First-principles data

formula; space group; system; method; result
Mg5 P4 Sr1(0001) surface; P-3m1; terminated by half a layer of Mg, with P beneath; r2SCAN; directionally averaged tensile surface stress -1.8 N/m
3R-AgInO2(01-15) surface; -; terminated by half a layer of Ag, with O beneath, from the bulk band edges; r2SCAN; E_vac − E_CBM 4.46 eV